Computed values

Task: estimate the GAM result for Co3Rh5 in No. 123 (remark: doubtful).
Answer: formation energy from the elements 0.00 eV/atom

Q: What does PET-OMat-S (machine-learned potential) give for InMnRh2 in No. 123?
A: The formation energy from the elements is -0.31 eV/atom.